TaF₅ adsorbate on the clean (0001) surface of ruthenium, coverage 0.99 per nm², intact / r2SCAN+rVV10 / shortest bond from adsorbate Ta to surface Ru: 2.69 Å / shortest bond from adsorbate F to surface Ru: 2.15 Å / largest change in Ta-F bond length on adsorption: 0.156 Å